First-principles data

| Crystal | Space group | Functional | Remark | Largest lasting moment of a d shell in the paramagnet [μB] | Largest instantaneous moment of a d shell [μB] |
|---|---|---|---|---|---|
| Mn2Al5Ga | Pbam | PBEsol+DMFT | not the ground state | 2.062 | 2.605 |